Calculated properties

We ran r2SCAN+rVV10 on Ni_5 on TiN(111):F, with F in all sites of the next N layer (remark: an idealized termination; this method missed its lab check; reactions weren't searched for, so a lower one may exist) and found that its energy of the configuration with broken surface bonds relative to the lowest-energy intact one is -1.80 eV.
When a 2-atom Fe cluster on α-cristobalite SiO2(101) with 2.4 OSiMe3 and 2.4 OH per nm² is calculated with r2SCAN+rVV10 (remark: this method missed its lab check; reactions weren't searched for, so a lower one may exist), the energy of the configuration with broken surface bonds relative to the lowest-energy intact one is -1.76 eV.